First-principles data

amorphous GaZnO_x (Ga/Zn = 5/1), H atom (neighbours Zn at 1.68 Å (which has 4 O), Ga at 1.73 Å (5 O); nearest O at 2.53 and 2.54 Å) at interstitial H (charge -1; as H on metal; nearest metals Zn at 1.7 Å, Ga at 1.7 Å, Zn at 2.8 Å, Ga at 3.1 Å and Ga at 3.1 Å) / LAK on r2SCAN geometries (remark: such values missed their lab check, which had only other elements; a learned potential made the glass; usually not the lowest form at this charge; the sign means little, as η is near 1) / ²H NMR quadrupolar coupling parameter C_Q: 0.047 MHz / η_Q: 0.91
amorphous-phase Ga2O3, H atom (neighbours Ga at 1.58 Å (which has 3 O), Ga at 1.81 Å (4 O); nearest O at 2.23 and 2.63 Å) at an O vacancy holding one H (charge +1; as H on metal; the missing O was bonded to 3 Ga; nearest metals Ga at 1.7 Å, Ga at 1.9 Å, Ga at 2.3 Å, Ga at 3.0 Å and Ga at 3.7 Å) / LAK on r2SCAN geometries (remark: such values missed their lab check, which had only other elements; a learned potential made the glass) / ²H NMR quadrupolar coupling parameter C_Q: 0.098 MHz / η_Q: 0.23